Crystal; Method; Remark; Activation energy from the adsorbed reactant [eV]
the reaction CH3CH2CH* → CH3CH2C* + H* on Si-terminated NiSi2(111); r2SCAN+rVV10//rev-vdW-DF2; the same calculation in rev-vdW-DF2 missed its lab check; 1.64